First-principles data

monoclinic MgIr (C2/m) / r²SCAN / reflectance (450 nm) 59 % / reflectance (550 nm) 54 % / reflectance (633 nm) 53 % / reflectance (650 nm) 53 %
monoclinic AsTeSe3 (P2_1/m) / r2SCAN+rVV10 / reflectance (450 nm) 54 % / reflectance (550 nm) 53 % / reflectance (633 nm) 55 % / reflectance (650 nm) 55 %
trigonal La3SbSe2 (P-3m1) / r2SCAN+rVV10 / reflectance (450 nm) 26 % / reflectance (550 nm) 24 % / reflectance (633 nm) 25 % / reflectance (650 nm) 24 %
Ti2Cr3Fe (R-3m) / r²SCAN / reflectance (450 nm) 59 % / reflectance (550 nm) 62 % / reflectance (633 nm) 63 % / reflectance (650 nm) 63 %
tetragonal NbVSi2As2 (P4mm) / r²SCAN / reflectance (450 nm) 54 % / reflectance (550 nm) 51 % / reflectance (633 nm) 49 % / reflectance (650 nm) 49 %
orthorhombic Y2Cu3Si (Fmmm) / r²SCAN / reflectance (450 nm) 37 % / reflectance (550 nm) 65 % / reflectance (633 nm) 69 % / reflectance (650 nm) 69 %
tetragonal Sr2PdZn4Ge3 (P-4m2) / r²SCAN / reflectance (450 nm) 58 % / reflectance (550 nm) 52 % / reflectance (633 nm) 49 % / reflectance (650 nm) 47 %
tetragonal NiRhPt2 (P4/mmm) / r²SCAN / reflectance (450 nm) 67 % / reflectance (550 nm) 72 % / reflectance (633 nm) 73 % / reflectance (650 nm) 73 %
orthorhombic LaMgRhIn3 (Pmma) / r²SCAN / reflectance (450 nm) 52 % / reflectance (550 nm) 59 % / reflectance (633 nm) 61 % / reflectance (650 nm) 60 %
trigonal Zr6CN2 (P-31m) / r²SCAN / reflectance (450 nm) 40 % / reflectance (550 nm) 44 % / reflectance (633 nm) 48 % / reflectance (650 nm) 48 %
CaAgAuAl2 (Imm2) / r²SCAN / reflectance (450 nm) 57 % / reflectance (550 nm) 68 % / reflectance (633 nm) 71 % / reflectance (650 nm) 71 %
La2Ir4ZnSn3 (P-4m2) / r²SCAN / reflectance (450 nm) 51 % / reflectance (550 nm) 52 % / reflectance (633 nm) 54 % / reflectance (650 nm) 54 %
tetragonal AgIn4Ga (I4/mcm) / r²SCAN / reflectance (450 nm) 86 % / reflectance (550 nm) 85 % / reflectance (633 nm) 84 % / reflectance (650 nm) 85 %
orthorhombic Zr3Rh2PdIn2Al (Amm2) / r²SCAN / reflectance (450 nm) 52 % / reflectance (550 nm) 56 % / reflectance (633 nm) 55 % / reflectance (650 nm) 56 %
Zn3Ga3Al2 (P-1) / r²SCAN / reflectance (450 nm) 87 % / reflectance (550 nm) 85 % / reflectance (633 nm) 84 % / reflectance (650 nm) 84 %
Ba2CaGa2 (R-3m) / r²SCAN / reflectance (450 nm) 51 % / reflectance (550 nm) 51 % / reflectance (633 nm) 44 % / reflectance (650 nm) 45 %
monoclinic Pd2AgAl8 (C2/m) / r²SCAN / reflectance (450 nm) 68 % / reflectance (550 nm) 65 % / reflectance (633 nm) 63 % / reflectance (650 nm) 63 %
Au6ZnIn (P4/mmm) / r²SCAN / reflectance (450 nm) 55 % / reflectance (550 nm) 64 % / reflectance (633 nm) 71 % / reflectance (650 nm) 72 %
Hf2As (Pnma) / r²SCAN / reflectance (450 nm) 45 % / reflectance (550 nm) 49 % / reflectance (633 nm) 52 % / reflectance (650 nm) 52 %
rhombohedral Pb2AsI (R-3m) / r2SCAN+rVV10 / reflectance (450 nm) 58 % / reflectance (550 nm) 53 % / reflectance (633 nm) 49 % / reflectance (650 nm) 49 %
orthorhombic Dy2Pt7In16 (Cmmm) / r²SCAN / reflectance (450 nm) 58 % / reflectance (550 nm) 59 % / reflectance (633 nm) 57 % / reflectance (650 nm) 56 %
tetragonal Co2ZnAl (P4/mmm) / r²SCAN / reflectance (450 nm) 49 % / reflectance (550 nm) 48 % / reflectance (633 nm) 56 % / reflectance (650 nm) 58 %
monoclinic Hf4CS5 (C2/m) / r²SCAN / reflectance (450 nm) 37 % / reflectance (550 nm) 41 % / reflectance (633 nm) 38 % / reflectance (650 nm) 37 %
monoclinic Ba2Au2Bi3 (C2/m) / r2SCAN+rVV10 / reflectance (450 nm) 50 % / reflectance (550 nm) 54 % / reflectance (633 nm) 55 % / reflectance (650 nm) 55 %